Q: What does PET-OMat-S (machine-learned potential) give for the (110) surface of Ta2WCu (P4/mmm) (9.2 Å film)?
A: The E_surf is 2.5 J/m^2.

Task: estimate the r2SCAN+rVV10 result for the (110) surface of Ta3Nb4Mn (P4/mmm) (11.3 Å film).
Answer: E_surf 2.7 J/m^2